First-principles data

compound & space group & functional & net magnetic moment μ [Bohr magnetons per atom] \\
\hline
Ga4Nb2Hf3 & P63/mcm & r2SCAN meta-GGA & 0.00 \\
MnLu2O4 & Fd-3m & r2SCAN+U & 0.00 \\